Computed values

the gas-phase EI fragmentation pathway InCl₂(NC₄H₈) + e⁻ → InCl(NC₄H₈) + Cl⁺ + 2e⁻ (ligand: pyrrolidino) was studied in PBE0-D3(BJ)//ωB97X-D3(BJ) (remark: not checked against measurements), where its 0 K thermochemical threshold energy equals 16.48 eV.
Within B2GP-PLYP-D3(BJ)//ωB97X-D3(BJ), the gas-phase ion-pair formation e⁻ + EtCp → C7H8⁺ (SMILES CCC1=CC=C[C]1) + H⁻ + e⁻ (parent molecule: ethylcyclopentadienyl radical) (remark: not checked against measurements; a ground state's spin is unsure) is found to have a 0 K thermochemical threshold energy of 12.25 eV.
Within B2GP-PLYP-D3(BJ)//ωB97X-D3(BJ), the gas-phase dissociative ionization e⁻ + CHFClBr → CFClBr⁺ + H + 2 e⁻ (remark: this method's mean absolute error is over its lab check's limit) is found to have a 0 K thermochemical threshold energy of 12.09 eV.
Within PBE0-D3(BJ)//ωB97X-D3(BJ), the gas-phase dissociative electron attachment e⁻ + HiPr-amd → CH3CHNC(CH3)NHCH(CH3)2 + CH3⁻ (parent molecule: N,N'-diisopropylacetamidine) (remark: not checked against measurements) is found to have a 0 K thermochemical threshold energy of 3.07 eV.
Within PBE0-D3(BJ)//ωB97X-D3(BJ), F⁻ production by DEA to gas-phase SnF₄(CO) with SnF₃(CO) as the neutral fragment (remark: not checked against measurements) is found to have a 0 K thermochemical threshold energy of 1.28 eV.
electron-impact ion-pair formation from gas-phase Se(SiH₃)Cl producing SeCl⁻ and SiH₃⁺ was studied in PBE0-D3(BJ)//ωB97X-D3(BJ) (remark: not checked against measurements), where its 0 K thermochemical threshold energy equals 8.82 eV.
the gas-phase dissociative electron attachment e⁻ + GeH2Br2 → GeH2Br + Br⁻ was studied in B2GP-PLYP-D3(BJ)//ωB97X-D3(BJ) (remark: not checked against measurements), where its 0 K thermochemical threshold energy equals 0.20 eV.
the gas-phase dissociative electron attachment e⁻ + MoCl(OMe) → MoCl + OCH3⁻ was studied in r²SCAN-D4//ωB97X-D3(BJ) (remark: not checked against measurements), where its 0 K thermochemical threshold energy equals 2.07 eV.
the gas-phase dissociative ionization e⁻ + GaMe2(CH2tBu) → GaMe2 + CH2tBu⁺ (rearranged) + 2 e⁻ was studied in ωB97M-V//ωB97X-D3(BJ) (remark: not checked against measurements), where its 0 K thermochemical threshold energy equals 9.49 eV.
Within PBE0-D3(BJ)//ωB97X-D3(BJ), dissociative ionization of gaseous In(NH₂)₂ by electron impact to give In(NH₂) + NH₂⁺ + 2 e⁻ (remark: not checked against measurements) is found to have a 0 K thermochemical threshold energy of 12.30 eV.
the gas-phase dissociative electron attachment e⁻ + SMe → H2CS⁻ + H (parent molecule: methanethiyl radical) was studied in B2GP-PLYP-D3(BJ)//ωB97X-D3(BJ) (remark: not checked against measurements), where its 0 K thermochemical threshold energy equals 1.70 eV.
the gas-phase ion-pair formation e⁻ + Ta(O)Me3 → Ta(O)Me2⁺ + CH3⁻ + e⁻ was studied in PBE0-D3(BJ)//ωB97X-D3(BJ) (remark: not checked against measurements), where its 0 K thermochemical threshold energy equals 10.77 eV.